Computed values

With r2SCAN ΔSCF on r2SCAN+rVV10 geometries, we obtain for a Zr atom (in C9H17N2Zr; bonded to 2 N and 5 C, and to 2 O of the surface) of reacted ZrCp(NMe2)3 (split into C9H17N2Zr (on Mo and O) and C2H6N (on Mo)) on Mo(110), with half a layer of O in threefold hollows (2×1) (coverage 0.89 per nm²) (remark: not checked against measurements; other products may be lower; less sure for a transition metal in a compound) a core-level Zr 3d5/2 binding-energy shift (relative to Zr bonded to 3 N and 5 C in gaseous ZrCp(NMe2)3, after adding the adsorbate-free surface's work function) of 0.56 eV, an initial-state part of the Zr 3d5/2 shift (relative to Zr bonded to 3 N and 5 C in gaseous ZrCp(NMe2)3, after adding the adsorbate-free surface's work function) of 2.70 eV and a final-state (screening) part of the Zr 3d5/2 shift (relative to Zr bonded to 3 N and 5 C in gaseous ZrCp(NMe2)3, after adding the adsorbate-free surface's work function) of -2.14 eV.

With r2SCAN on r2SCAN+rVV10 geometries, we obtain for one CO2 molecule in amorphous Si4O5N2 (at one cell's bottleneck, in a ring of 8 Si, 3 N and 5 O atoms, centred 1.88 Å from the nearest atom of the undisturbed glass, closest contact C to O 2.39 Å) (remark: not checked against measurements; a learned potential made the glass; for the intact gas, which may also react with the glass) an overall permeation barrier along the optimal minimum-energy path (MEP) through the glass, referenced to the isolated gas species of 1.40 eV and an activation energy for diffusion, from the most stable site to the top of the easiest path through the glass of 1.36 eV.

With B2GP-PLYP-D3(BJ)//ωB97X-D3(BJ), we obtain for gaseous ZnMe(tBu) (name: (tert-butyl)(methyl)zinc) (remark: not checked against measurements; more diffuse functions might bind the anion more; the ion is at best metastable) an adiabatic EA of -0.40 eV and a vertical photodetachment energy of the anion of 0.18 eV.

With optB88-vdW//rev-vdW-DF2, we obtain for scission of SiN(CH3)2* into N(CH3)2* and Si* on an Si-terminated TaSi2(10-12) surface (remark: not checked against measurements) a reaction energy with each species adsorbed separately of -0.28 eV.

Calculations on the gas-phase abstraction Al(CH3CH(CH3)O)(CH3)2 + CH3 → Al(CH3CH(CH2)O)(CH3)2 + CH4 with ωB97X-D3(BJ) yield an entropy of activation at 298 K with respect to the free reactants (doublet channel, 1 bar standard state) of -153.6 J/(mol K) and a ΔZPVE from the separated reactants to the doublet TS of -2.5 kJ/mol.

Calculations on the gas-phase reaction Mo(CH2CHCH2)Cp(CO)2 → Mo(CH2CHCH2)Cp(CO) + CO with CCSD(T)//PBE0-D3(BJ) (remark: the same calculation in ωB97M-V missed its lab check; a ground state's spin is unsure) yield a 298 K enthalpy of reaction of 197.8 kJ/mol.

Calculations on orthorhombic (oIII, Pca2_1) HfO2 with 1.56% of its oxygen sites left vacant without charge compensation (stress-free, Hf32O63 cell, single domain, axis 1 the long one and 3 along the polarization as counted from fluorite) with LDA (remark: not checked against measurements) yield a second-order elastic constant C11 of 427 GPa, a second-order elastic constant C22 of 410 GPa, a second-order elastic constant C33 of 385 GPa, a second-order elastic constant C23 of 137 GPa, a second-order elastic constant C13 of 134 GPa and a second-order elastic constant C12 of 174 GPa.

With B3LYP-D4/C-PCM with no outer waters, we obtain for Pt(NH3)2(OH)(H2O)⁺ (aq) (square planar, singlet) a shortest bond length from Pt to ammonia of 2.026 Å, a longest bond length from Pt to ammonia of 2.079 Å, a Pt–O distance to the hydroxido ligand of 2.012 Å and a distance between platinum and the coordinated water oxygen of 2.097 Å.

Calculations on Ge-H bond scission by NH3 in GeH(GeH3)2-H (a Ge model cluster) in water (3 further explicit waters, etchant at 1 mol/L, direct path with no adduct) with ωB97M-V/SMD//B3LYP-D4 (remark: this method missed its lab check) yield a Gibbs free energy of the reactant complex relative to the separated reactants at 25 °C of 27.0 kJ/mol, a free energy at 25 °C of the bond-cleaved intermediate with a new group on the centre, relative to the isolated reactants of 165.5 kJ/mol, a Gibbs free energy of TS2 (2 H transfers) relative to the separated reactants at 25 °C of 174.2 kJ/mol and a G(product complex) − G(separated reactants) at 25 °C of 50.1 kJ/mol.

Calculations on the coherent interface of C54 TiSi2(001) with Al-terminated α-Al2O3(0001) (matched at 1:1 surface cells, rotated by 0.1°, Al2O3 strained by 0.4% and -0.2%, with a the shortest axis and c the longest) with RPBE (remark: the same calculation in r2SCAN missed its lab check; an idealized interface; a lower structure may exist; the interface was relaxed in a higher electronic state) yield a work of adhesion (W_adh) of 0.66 J/m² and a work of separation for cleavage at the interface, each surface retaining its interfacial atoms of 1.02 J/m².

With HSE06//r2SCAN+rVV10, we obtain for the removal of one surface atom as SiBr4(g) on initially bare Si0.5Ge0.5(100), with buckled dimers (p(2×2)), after adsorbing 13.1 Br per nm² (1.23 nm² cell) (remark: not checked against measurements; a rebuilt layer, which a real surface needn't reach; an upper bound; one random arrangement of the alloy) an E_rem, lowest value among the sites found, any ligands sourced from the surface of -0.05 eV.

With PBE0-D3(BJ)//ωB97X-D3(BJ), we obtain for the gas-phase dissociative ionization e⁻ + Hf(NMe2)(OH)3 → Hf(NMe2)(OH)2⁺ + OH + 2 e⁻ (remark: not checked against measurements) a thermochemical reaction threshold ΔE(0 K) of 11.42 eV.

Calculations on polar orthorhombic (Pca21) Hf0.5Zr0.5O2 with Tm on 18.8% of the cation sites and compensating vacancies on 4.69% of the O sites (stress-free, one quasi-random Hf13Zr13Tm6O61 cell, single domain, axis 1 the long one and 3 along the polarization as counted from fluorite) with r2SCAN+rVV10 (remark: not checked against measurements; the polar phase is strongly distorted) yield a second-order elastic constant C44 of 71 GPa, a second-order elastic constant C55 of 62 GPa and a second-order elastic constant C66 of 88 GPa.

With ωB97M-V//ωB97X-D3(BJ), we obtain for the gas-phase dissociation SbH2Br → SbH2 + Br (remark: not checked against measurements) a bond dissociation energy D_0 of 2.60 eV.

With r2SCAN-D4//ωB97X-D3(BJ), we obtain for gaseous InMe2(SH) (name: dimethyl(sulfanyl)indium) (remark: not checked against measurements) an ionization energy without geometry relaxation of 8.98 eV, an adiabatic ionization energy (AIE) of 8.48 eV, an adiabatic EA of 0.71 eV and a vertical photodetachment energy of the anion of 1.45 eV.

With rev-vdW-DF2, we obtain for the band of the rock of SiH2 bonded to two Si (one mode per cell) at the reacting site before the step Cl* + H* → HCl(g) (with both atoms from the first of two neighbouring top atoms that aren't dimerised (SiH-Cl and SiH-H); each site atom also has an outer H) on Si(001)-(2×1) surface terminated with hydrogen except at the reaction site (2.4 nm² cell) (remark: less sure, as it couples to atoms that were held) a harmonic normal-mode frequency of 372 cm^-1.

Calculations on the gas-phase dissociation IrMeCl3⁻ → IrCl3 + CH3⁻ with ωB97M-V//ωB97X-D3(BJ) (remark: not checked against measurements; a ground state's spin is unsure) yield an energy change on dissociation at 0 K of 5.67 eV.

Calculations on TaC in Fm-3m with r2SCAN yield a ⟨q_Bader⟩ (Ta) of 2.01 e and a ⟨q_Bader⟩ (C) of -2.01 e.

With RPBE//rev-vdW-DF2, we obtain for the dissociation of SiCl3I* into SiCl3* and I* on the Si-terminated TiSi(210) surface (lattice parameters b < c < a) a forward barrier E_a,fwd, referenced to the adsorbed reactant of 0.37 eV and an E_a,app (from the gas-phase reactant) of 0.38 eV.

With scalar-relativistic r2SCAN, we obtain for a pair of neutral Sr and Au atoms in vacuum (lowest electronic state found, positive if the Au end is positive) a μ at 1.4 Å separation of -6.69 D, a μ at 1.5 Å separation of -6.90 D, a μ at 1.6 Å separation of -0.21 D, a μ at 1.8 Å separation of -0.53 D, a μ at 2 Å separation of -0.86 D and a μ at 2.2 Å separation of -1.34 D.

With RPBE//r2SCAN+rVV10, we obtain for the reaction O-H* + Cu(acac)2 → O-Cu(acac)* + Hacac (first ligand exchange) on silanol-terminated SiO2(101) in the α-cristobalite structure, α_OH = 4.9 OH/nm² (single silanols only) (1.63 nm² cell) (remark: r2SCAN+rVV10 missed its lab check on barriers) an activation energy from the adsorbed state of 0.56 eV, a TS energy vs. separated reactants of 0.70 eV, a reverse barrier from the adsorbed products of 0.01 eV and an overall reaction barrier, maximum energy rise from any state to a subsequent state, including product desorption of 0.70 eV.

With PBEsol + transition-state theory with r2SCAN vibrations, we obtain for the Al vacancy on Al/Au-terminated P21/m AuAl(10-1) (ideal cut, lowest-energy termination, cell with β = 92°) (remark: the same calculation in r2SCAN missed its lab check on pure metals' adatoms; a lower path may exist; a lower form of the defect may exist; may depend on the cell's size; this ideal face wouldn't be stable in equilibrium) a base-10 logarithm of the defect diffusion coefficient (cm²/s) across [010] at 300 °C of -12.1, a log10 of the surface-layer thickness–diffusivity product for mass transport (δD, cm^3 s^-1), 100 °C, across [010], at exact stoichiometry of -35.8, a log10 of the surface-layer thickness–diffusivity product for mass transport (δD, cm^3 s^-1), 300 °C, across [010], at exact stoichiometry of -26.6 and a log10 of the surface-layer thickness–diffusivity product for mass transport (δD, cm^3 s^-1), 400 °C, across [010], at exact stoichiometry of -24.1.

Calculations on water-induced Sn–O bond scission in aqueous Sn(OH)3-OSn(OH)3 (a molecular model of SnO2) (no further explicit waters, etchant at 1 mol/L, hydrolysis) with r2SCAN-D4/SMD//B3LYP-D4 (remark: this method missed its lab check; the change with temperature is unreliable; the metal has fewer neighbors than in many solids, so may react far more easily than its film; the metal may hold too few waters; ωB97M-V's barriers on metals are below measured ones; forms with a further bridge, which can be much lower, were left out) yield a log10 of the per-bond transition state theory rate in s⁻¹ at 80 °C in pure H2O of 7.1 and a log10 of the per-bond transition state theory rate in s⁻¹ at 160 °C in pure H2O of 8.0.

Calculations on a pair of neutral Ga and Br atoms in vacuum (lowest electronic state found, head-on collision, by centre-of-mass energy) with scalar-relativistic MP2 (remark: not checked against measurements) yield a r_min(E = 1 eV) of 1.712 Å, a r_min(E = 3 eV) of 1.648 Å, a r_min(E = 10 eV) of 1.502 Å, a r_min(E = 30 eV) of 1.297 Å, a r_min(E = 100 eV) of 1.032 Å and a r_min(E = 300 eV) of 0.809 Å.

Calculations on an O atom (in C2H3O2; bonded to C; accepting 3 H bonds from O) of reacted acetic acid (split into C2H3O2 (on Hf) and H (on O)) on hydroxyl-terminated monoclinic HfO2 (-111) (terminal OH: 2.3 nm⁻², bridging OH: 2.3 nm⁻², H2O: 2.3 nm⁻²) (coverage 0.76 per nm²) with HSE06 ΔSCF on r2SCAN+rVV10 geometries (remark: its lab check passed, but had no case like this; other products may be lower) yield an O 1s core-level binding energy (CLBE, from the surface's pre-adsorption vacuum level, aligned to one measured peak) of 536.64 eV and an O 1s relative binding energy (substrate line set to zero) of 1.92 eV.

Calculations on an oxygen vacancy (V_O) in the vicinity of the β-Ga2O3(-201)/amorphous Al2O3 interface (1.1 Å into the amorphous Al2O3 from interface 1, total charge 0, reaction: the O vacancy + H2 → 2 H on its cations) with r2SCAN+rVV10 (remark: one path at one site in one model; not checked against measurements) yield an E_IS − E(site⁰) − E(H2, gas) of 1.33 eV, an apparent activation energy relative to the separated neutral site and gas-phase H2 of 1.72 eV and a final-state energy relative to the isolated neutral site and gas-phase H2 of -0.87 eV.

Calculations on one impact of a neutral 8 eV He atom on uncovered W(100) substrate (incident along the normal, on a line that passes 0.53 Å from W at the top and 1.73 Å from W 1.5 Å below the top, slab at 0 K, depths below the host's highest atom, negative above it) with r2SCAN molecular dynamics (remark: one trajectory, not a mean) yield a projectile depth d(t = 0.7 fs) of -3.47 Å, a projectile depth d(t = 4 fs) of -2.82 Å, a projectile depth d(t = 7.3 fs) of -2.17 Å, a projectile depth d(t = 10.7 fs) of -1.52 Å, a projectile depth d(t = 13.8 fs) of -1.12 Å and a projectile depth d(t = 16.5 fs) of -1.19 Å.

With r2SCAN+rVV10, we obtain for one Mn atom on free-standing pristine monolayer 1T-ZrS2 (where it lands, in a periodic sheet of 48 atoms) a highest occupied level relative to vacuum on the atom side of -5.22 eV and an energy of the lowest unoccupied state referenced to the atom-side vacuum level of -4.98 eV.

Calculations on w-AlN:Cr with Cr at 8.33% of cation sites (stress-free, one quasi-random Al44Cr4N48 cell) with r2SCAN+rVV10 (remark: the same calculation in HSE06 missed its lab check) yield a calculated bandgap energy (counting any defect levels) of 0.8 eV.

Calculations on interstitial H near the interface of pseudomorphic Si0.75Ge0.25 on Si(001) (4.1 Å into the Si from interface 1, bonded to 2 Si at charge +1, bonded to 1 Si at charge -1) with r2SCAN (remark: one site in one model; shallow levels aren't counted; its depth differs with its charge) yield a charge state with minimum formation energy at the Si0.75Ge0.25 VBM of 1 e and a stable charge q at the Si0.75Ge0.25 conduction-band edge Fermi level position of -1 e.

Calculations on the gas-phase reaction CoCp(CO) + SiH3OH → CoH(OSiH3)Cp(CO) (second reactant: a molecular model of a lone silanol, in its smallest model; surface modeled: silica) with CCSD(T)//ωB97X-D3(BJ) (remark: not checked against measurements; its basis overbinds saddles with such heavy atoms, so the barrier is probably too low) yield a ΔH‡ (298 K, singlet path, vs. separated reactants) of 31.4 kJ/mol.

With r2SCAN, we obtain for a Zn atom (bonded to 4 O at 1.93 to 2.17 Å) in amorphous Ga-Zn oxide (Ga:Zn = 1:2) (defect-free, quenched sample 1) (remark: such values missed their lab check; a learned potential made the glass) a C_Q (e²qQ/h) of ⁶⁷Zn of 35.8 MHz and a quadrupole asymmetry parameter η of 0.58.